DFT results

When InGaN2 (P3m1) is calculated with DFT-r2SCAN, the electron effective mass is 0.08 m₀.

When AlInO₃ (R32) ((101̄0)-plane biaxial strain: -1.2%) is calculated with DFT-PBE, the electron effective mass is 0.26 m₀.

We ran DFT-PBE on ZnCdSSe (Cm) ((010)-plane biaxial strain: +1.5%) and found that its electron effective mass is 0.10 m₀.

When TiZrZn₂O₆ (C2/m) is calculated with DFT-PBEsol, the electron effective mass is 1.14 m₀.

We ran DFT-PBEsol on ordered Hf₀.₂₅Ti₀.₇₅O₂ (Cmmm) (remark: doubtful) and found that its electron effective mass is 1.03 m₀.

When Pb2SeTe (R-3m) is calculated with DFT-PBE (remark: doubtful), the electron effective mass is 0.13 m₀.

When Sn₂YKO₆ (P4/mmm) is calculated with DFT (LDA), the electron effective mass is 0.22 m₀.

We ran DFT-PBE on CdPbSe₂ (P3m1) and found that its electron effective mass is 0.36 m₀.